DFT results

| compound | space group | case | theory | remark | result |
|---|---|---|---|---|---|
| BCFe(10-10) | P6_3mc, #186 | 7.1 Å slab | LDA | doubtful: it includes the strain energy of another functional's geometry | specific surface energy 2.54 J m-2 |
| AlInO3(010) | Cc, #9 | 6.1 Å slab | PBE | - | E_vac − E_VBM 6.40 eV |
| N3NbTi2(001) | I4/mmm, #139 | 6.5 Å slab | PBEsol | - | WF 3.09 eV |
| AlGaIn3Sb5 | Cm, #8 | - | PBE | - | lattice constant a 15.19 Å; cell length b 4.566 Å; unit-cell edge length c 11.22 Å |
| SnF2 (stannous fluoride) | P4_12_12, #92 | (001) face, 10.6 Å slab | LDA | - | specific surface energy 0.42 J m-2 |
| SeTeW | P6_3mc, #186 | Sb_Se defect, 1-in-8 replacement | PBE+D3(BJ) | - | ΔE_sub 1.90 eV |
| CGaMo2 MAX phase | P6_3/mmc, #194 | V_Mo (q = 0) defect, 32-atom simulation cell, with respect to the elemental phases | PBEsol | - | formation energy E_f 1.44 eV |
| ZrTiN | Pmn21 | (100) surface, 7.9 Å film | PBE | - | WF 3.08 eV |
| TaNbRu2 | P4/mmm | - | PET-OMat-S (machine-learned potential) | - | incompressibility 225 GPa |
| Ba3O9Sn2Zr | P-3m1, #164 | V_Sn (q = 0) defect, 45 atoms/cell | r2SCAN | - | total spin magnetic moment of the cell 4 μB; largest local magnetic moment (spin contribution) 0.576 μB |
| GeSb2Te4 | R3m | sheet, 1 layer | RPBE | doubtful: it includes the strain energy of another functional's geometry | E_f -0.10 eV per atom |
| GeO8SiSn2 | Imm2, #44 | - | r2SCAN | - | cell volume per atom 10.3 A^3/atom |